First-principles data

Crystal  Symmetry  Theory  Energy to give off F2 [eV per molecule]  Mass that the first step gives off as F2 [%]
silver fluoride (Ag3F8)  #64  r2SCAN meta-GGA  1.16  2.2
AgF3  P6122  r2SCAN meta-GGA  0.87  3.8